TiSiC<sub>2</sub> (P-4m2), under uniaxial strain of -1% in the [001] direction
functional: r²SCAN
average volume per atom: 11.7 Å3/atom